Computed values

With DFT (PBE), we obtain for CdGe2SnTe5 (space group P3m1) a mean density of states in a window of roughly ±0.2 eV centred on EF of 0.589 states/eV per atom.
Calculations on PdIr3GeSi3 (space group Pm) with DFT (PBE) yield a mean density of states in a window of roughly ±0.2 eV centred on EF of 0.234 states/eV per atom.
With DFT (PBEsol), we obtain for MoPt (space group P-6m2) (fixed MoRu cell) a mean density of states in a window of roughly ±0.2 eV centred on EF of 0.712 states/eV per atom and an average electron speed at the Fermi level of 5.977 10⁵ m/s.
Calculations on IrPd3Si4 (space group Pm) with DFT (LDA) yield a mean density of states in a window of roughly ±0.2 eV centred on EF of 0.223 states/eV per atom.
Calculations on Ni3Sb (space group Pm-3m) with DFT (PBEsol) yield a mean density of states in a window of roughly ±0.2 eV centred on EF of 0.870 states/eV per atom and an average electron speed at the Fermi level of 2.682 10⁵ m/s.
With r2SCAN+rVV10, we obtain for W2GeSi3 (space group Amm2) (+2% [100] uniaxial strain) (remark: doubtful: the k-mesh, or the interpolation on it, may be too coarse) a mean density of states in a window of roughly ±0.2 eV centred on EF of 0.091 states/eV per atom.
Calculations on NiCoPd (space group I4mm) with DFT (PBE) yield a mean density of states in a window of roughly ±0.2 eV centred on EF of 1.143 states/eV per atom, an average electron speed at the Fermi level of 2.925 10⁵ m/s, a spin polarization near the Fermi level of -69.73 % and a maximum site-projected spin moment of 1.877 μB.
With WC, we obtain for V2CO (space group P-6m2) a mean density of states in a window of roughly ±0.2 eV centred on EF of 0.411 states/eV per atom and an average electron speed at the Fermi level of 2.563 10⁵ m/s.
With DFT (LDA), we obtain for MnVP2 (space group Pmn21) (-3% [100] uniaxial strain) a mean density of states in a window of roughly ±0.2 eV centred on EF of 0.815 states/eV per atom.
With DFT (PBE), we obtain for B1 yttrium monosulphide (under 0.5 GPa pressure) a mean density of states in a window of roughly ±0.2 eV centred on EF of 0.457 states/eV per atom and an average electron speed at the Fermi level of 8.685 10⁵ m/s.
Calculations on diindium monoxide (space group Pn-3m) with WC yield a mean density of states in a window of roughly ±0.2 eV centred on EF of 0.525 states/eV per atom.
Calculations on AuSe (space group Fm-3m) with r2SCAN+rVV10 yield a mean density of states in a window of roughly ±0.2 eV centred on EF of 0.449 states/eV per atom.